Task: estimate the r2SCAN+rVV10//rev-vdW-DF2 result for the reaction Ni(CH2CHCH2)2* → Ni(CH2CHCH2)* + CH2CHCH2* on Ni-terminated δ-Ni2Si(100) (axes b < a < c) precovered with 5.7 Cl per nm² (1.05 nm² cell) (remark: the same calculation in rev-vdW-DF2 missed its lab check on clean surfaces' barriers; the saddle has no imaginary mode on a rigid slab; close to its periodic image, so may depend on the cell's size; it binds differently on the clean surface).
Answer: change in transition-state energy from the clean surface, with both energies relative to the gas 1.52 eV

Task: estimate the r2SCAN+rVV10 result for a surface Cu atom (bonded to 8 Cu, and to Si of the adsorbate; level with the adsorbate-free surface's top heavy atom; one of 2 alike) beside reacted Si2Cl6 (split into Cl5Si2 (on Cu) and Cl (on Cu)) on clean Cu(100) (coverage 0.99 per nm²) (remark: other products may be lower).
Answer: smallest bond length d(Cu–Cu) 2.45 Å, length of the longest copper–copper bond 2.57 Å and Cu–Si bond length to the adsorbate 2.40 Å